First-principles data

Compound; Symmetry; Theory; Remark; Result
Cu2GeS3; Cmc21; an independent-particle absorption spectrum (r2SCAN, shifted to HSE06's gap); -; "photon energy at which the absorption coefficient reaches 1 μm⁻¹ 1.52 eV; ε∞ (IPA) 8.73; Δn(ω→0) in the IPA 0.128; static refractive index in the independent-particle approximation 2.96; spread of the absorption onset energy E_onset between polarisations 0.05 eV; theoretical absorption onset relative to the band gap 0.02 eV"
Li2BaS2; I4/mmm, #139; r2SCAN+rVV10 with independent particles and HSE06's gap, where absorption reaches 1 per μm; 0.33 eV above the gap; photon energy at which the absorption coefficient reaches 1 μm⁻¹ 3.26 eV